Simulation summary

formula & space group & system & functional & result \\
\hline
Ag8CuNi & Cmmm & -1.5% biaxial strain in the (001) plane & EAM (force field) & elastic strain energy 2.364 meV per atom; mean in-plane stress (negative in compression) -1.621 GPa \\
Pb3Mg2 & R-3m, No. 166 & [0001], [11-20] shear strain component = +1.2% & PET-OMAD-S (machine-learned potential) & elastic strain energy -0.004 meV per atom; shear stress τ 0.009 GPa \\
chalcopyrite-type zinc silicon phosphide & - & -3% [110] uniaxial strain, lateral dimensions fixed & r2SCAN meta-GGA & elastic strain energy 10.11 meV per atom; uniaxial stress (tension positive) -5.855 GPa \\
Cu2HgGeS2Te2 & C2 & +1% biaxial strain in the (010) plane & DFT (PBEsol) & elastic strain energy 0.974 meV per atom; mean in-plane stress (negative in compression) 0.649 GPa \\